{"compound": "bare (001) face of TiSi2 in the C54 structure (Strukturbericht notation)", "system": "reaction C2H5O* → C2H5* + O* at a full inhibitor layer of ethanol (bound by EtOH → C2H5O* + H*; 5.1 per nm²), lateral cell area: 1.57 nm²", "method": "r²SCAN+rVV10", "remark": "other bonds change too; the slab has a lower form", "Bader charge on the reacting Ti atom in the transition state [e]": 1.46, "Bader charge on the reacting C atom in the transition state [e]": 0.02, "Bader charge on the reacting O atom in the transition state [e]": -1.37}
{"compound": "bare TiN(100) surface", "system": "reaction 4 PC8H18O3* → P2C16H34O5* + PC8H19O3* + PC8H17O3* + H2O* at a full inhibitor layer of octylphosphonic acid (bound by OctPO3H2 → PC8H18O3* + ½ H2; 5.0 per nm²), lateral cell area: 1.78 nm²", "method": "r²SCAN+rVV10", "remark": "other bonds change too; the saddle may be that of another motion", "Bader charge on the reacting Ti atom in the transition state [e]": 1.97, "Bader charge on the reacting P atom in the transition state [e]": 3.27, "Bader charge on the reacting O atom in the transition state [e]": -1.29}